DFT-PBEsol gives substitutional Fe on the Li site (Fe_{Li}) in ferroelectric lithium metatantalate (space group R3c) (1 of 8 replaced) a M_tot per cell of 3 μB and a largest local magnetic moment (spin contribution) of 3.053 μB.
DFT-r2SCAN gives substitutional Co on the Fe site (Co_{Fe}) in calcite-type iron(III) borate (1 of 8 replaced) a M_tot per cell of 1 μB and a largest local magnetic moment (spin contribution) of 3.935 μB.
DD-r²SCANH gives Fe substituting for Cd in wurtzite CdSe (space group P63mc) (1 in 18) a M_tot per cell of 4 μB and a largest local magnetic moment (spin contribution) of 3.567 μB.
DFT-HSE06 predicts that a neutral Mn-site vacancy (V_{Mn}) in CuMnSnSe4 (space group Imma) (supercell of 28 atoms) has a M_tot per cell of 8.998 μB and a largest local magnetic moment (spin contribution) of 4.309 μB.
HSE12s predicts that substitutional Tl on the Pb site (Tl_{Pb}) in Pb2FeNbO6 (space group I4/mmm) (1 of 6 replaced) (remark: not the ground state; doubtful) has a M_tot per cell of 14.06 μB.
DFT-r2SCAN predicts that substitutional Mn on the Fe site (Mn_{Fe}) in CuFeCl3Br (space group P1) (1 of 4 replaced) has a M_tot per cell of 1 μB and a largest local magnetic moment (spin contribution) of 4.159 μB.
DFT-PBEsol gives Nb substituting for Si (site 2 of 4) in SiO2 (space group P1) (1 in 16) a M_tot per cell of 1 μB.
r²SCAN+rVV10 predicts that a neutral C-site vacancy (V_{C}) in CdNiC2O6 (space group R-3) (supercell of 40 atoms) (remark: doubtful: the run may have ended in a false, metastable or unconverged electronic or spin state) has a M_tot per cell of 12 μB and a largest local magnetic moment (spin contribution) of 1.869 μB.
DFT-r2SCAN predicts that substitutional Cd on the Ga site (Cd_{Ga}) (4-fold site) in ordered Mg0.5Zn0.5Ga2O4 (space group R3m) (1 of 16 replaced) has a M_tot per cell of 1 μB and a largest local magnetic moment (spin contribution) of 0.060 μB.
DFT-PBEsol predicts that a neutral Rb self-interstitial (Rb_{i}) in Rb2MnI6 (space group Fm-3m) (supercell of 36 atoms) has a M_tot per cell of 13 μB and a largest local magnetic moment (spin contribution) of 3.389 μB.
PBEsol+SOC predicts that As substituting for S in Mg2OS (space group Pmmn) (1 in 8) has a M_tot per cell of 0.988 μB, a largest local magnetic moment (spin contribution) of 0.267 μB and a maximum absolute site-resolved orbital moment m_orb of 0.028 μB.
optPBE-vdW gives P substituting for O (5-fold site) in Cd2SnO4 (space group Pbam) (1 in 16) (remark: doubtful) a M_tot per cell of 0.499 μB and a largest local magnetic moment (spin contribution) of 0.110 μB.
r²SCAN+rVV10 predicts that substitutional Te on the I site (Te_{I}) in aurous iodide (space group Cmme) (1 of 16 replaced) has a M_tot per cell of 0.990 μB and a largest local magnetic moment (spin contribution) of 0.396 μB.
DFT-r2SCAN predicts that a neutral P-site vacancy (V_{P}) (site 2 of 4) in ordered Ga0.5Al0.5BP2 (space group Pm) (supercell of 64 atoms) has a M_tot per cell of 1 μB and a largest local magnetic moment (spin contribution) of 0.170 μB.
DFT-r2SCAN gives a neutral Mo-site vacancy (V_{Mo}) (next to 6 S) in a sheet of Mo3S5Te (supercell of 27 atoms) (remark: doubtful: the moment doesn't fit the electron count, so bands are partly filled on this k-mesh) a M_tot per cell of 2.5 μB and a largest local magnetic moment (spin contribution) of 0.210 μB.
optB88-vdW predicts that a neutral Na-site vacancy (V_{Na}) in Na3Ca3AlSb4 (space group P63mc) (supercell of 44 atoms) (remark: doubtful) has a M_tot per cell of 0.000 μB and a largest local magnetic moment (spin contribution) of 0.000 μB.